Simulation summary

gaseous AlMe2I, name: iododimethylaluminium by binary-encounter-Bethe (BEB) theory on G0W0 levels//ωB97X-D3(BJ) (remark: not checked against measurements) → k_iz (Maxwellian, T_e = 2 eV) 6.1e-16 m³/s, k_iz (Maxwellian, T_e = 3 eV) 4.6e-15 m³/s, k_iz (Maxwellian, T_e = 5 eV) 2.7e-14 m³/s, k_iz (Maxwellian, T_e = 10 eV) 1.3e-13 m³/s
amorphous In-Ga-Zn oxide (In:Ga:Zn = 1:1:4), Zn atom (bonded to 4 O; 2.87 Å from the defect) at interstitial H (charge -1; as a hydroxyl; nearest metals Zn at 2.3 Å, Zn at 2.5 Å, Zn at 2.5 Å, Zn at 2.6 Å and Zn at 2.9 Å) by r²SCAN (remark: such values missed their lab check; a learned potential made the glass; metals trap two of the electrons, and in HSE06 such forms are almost never as stable as charge +1; includes a lasting rearrangement of the glass) → ⁶⁷Zn C_Q 18.2 MHz, η_Q 0.33
Nb_Pt point defect in suspended monolayer 1T-PtS2 by r2SCAN+rVV10 (remark: a lower bound, as the guest's own compounds aren't counted; not checked against measurements) → formation energy of the neutral defect under Pt-rich conditions, with μ_Nb referenced to bcc Nb -1.24 eV, formation energy of the neutral defect under S-rich conditions, with μ_Nb referenced to bcc Nb -2.34 eV
the reaction Ti(CH3)2Cp2* → Ti(cyclo[CCHCHCHCH])(CH3)2(Cp)* + H* on Si-terminated C54-TiSi2(111) precovered with 8.8 Si per nm², 1.82 nm² cell by rev-vdW-DF2 (remark: this method missed its lab check on clean surfaces' barriers; the search may have missed a lower arrangement of the layer; the clean surface was searched harder than the layer) → difference in gas-referenced transition-state energy between the covered and clean surfaces (covered − clean) -0.14 eV
the gas-phase dissociative ionization e⁻ + WCl5(SH) → WCl4(SH)⁺ (rearranged) + Cl + 2 e⁻ by CCSD(T)//ωB97X-D3(BJ) (remark: not checked against measurements; some of this molecule's thresholds have a large triples correction) → thermochemical threshold at 0 K 9.73 eV
gas-phase dissociative ionization e⁻ + AsMe2(OiPr) → AsMe(OiPr) + CH3⁺ + 2 e⁻ by CCSD(T)//ωB97X-D3(BJ) (remark: not checked against measurements) → thermochemical threshold at 0 K 12.50 eV
gas-phase proton-transfer reaction InH2F + H2 → InH3 + HF by transition-state theory with Eckart tunneling on CCSD(T)//ωB97X-D3(BJ) (remark: the same calculation in ωB97M-V missed its lab check on rates; its basis overbinds saddles with such heavy atoms, so the barrier is probably too low) → log10 rate constant (cm3 molecule-1 s-1, 100 °C, high-P limit) -23.5, log10 rate constant (cm3 molecule-1 s-1, 200 °C, high-P limit) -21.0, log10 rate constant (cm3 molecule-1 s-1, 300 °C, high-P limit) -19.4, log10 rate constant (cm3 molecule-1 s-1, 400 °C, high-P limit) -18.3
Si(100)-(2×1) with the dangling bond of each dimer atom saturated by H, band of the rock of CH3 bonded to C (mixed with the C-C stretch of CH3 bonded to C; rock of CH2 bonded to C and N; the higher in wavenumber of 2 such; 7 modes per cell) at the reacting site after the step Si-H* + Hf(NEt2)4 → Si-Hf(NEt2)3* + HNEt2, simulation cell of 1.2 nm² by r2SCAN+rVV10 (remark: the product may have lower forms) → portion of the band attributable to the stated motion 50 %
diamond (C), Sn–vacancy pair (V_{C}–Sn_{C}), charge 0, spin 1, about D3d symmetry, nucleus: C with 4 C at 1.51 to 1.56 Å, 1.51 Å from the atom with the most spin, mean of 12 alike by PBEsol on HSE06 geometries → A_iso(¹³C) -2.78 MHz, dipolar ¹³C hyperfine coupling constant T (A∥ = a_iso + 2T) 0.70 MHz, spin-up minus spin-down electron count in the atom's Voronoi cell 0.008 electrons
surface reaction BH3_ads → BH2_ads + H_ads on Mo(321) with 3.6 × 10¹⁴ cm⁻² of preadsorbed N(CH3)2, A = 1.11 nm² by optB88-vdW//rev-vdW-DF2 (remark: the same calculation in rev-vdW-DF2 missed its lab check on clean surfaces' barriers) → E_a from the adsorbed reactant 0.02 eV, difference in gas-referenced transition-state energy between the covered and clean surfaces (covered − clean) 0.20 eV
amorphous Ga-Zn oxide (Ga:Zn = 5:1), Ga atom (neighbours O at 1.83, 1.85 and 1.86 Å; H at 1.56 Å; nearest metal Ga at 2.87 Å; 1.56 Å from the defect) at an O vacancy holding one H (charge +1; as H on metal; the missing O was bonded to 2 Ga and 1 Zn; nearest metals Ga at 1.6 Å, Zn at 2.3 Å, Ga at 2.8 Å, Ga at 2.8 Å and Ga at 3.2 Å) by HSE06 on r2SCAN geometries (remark: such values missed their lab check; a learned potential made the glass) → ⁷¹Ga quadrupole coupling C_Q (eQV_zz/h) -22.0 MHz, η_Q 0.44
reactant complex of the gas-phase protolysis Co(Me-amd)2 + N2H4 → Co(Me-amd)(NH2NH) + HMe-amd, quartet; HMe-amd: N,N'-dimethylacetamidine, Me-amd: N,N'-dimethylacetamidinate by ωB97X-D3(BJ) → Co-N bond length (bond that breaks during the reaction) 2.10 Å, Mayer bond order for the cobalt–nitrogen bond that undergoes cleavage in the reaction 0.79, H-N bond length (bond that breaks during the reaction) 1.02 Å, Mayer bond order for the hydrogen–nitrogen bond that undergoes cleavage in the reaction 0.99, distance between the Co and N atoms that become bonded in the reaction 2.15 Å, Co-N Mayer bond order (bond formed by the reaction) 0.38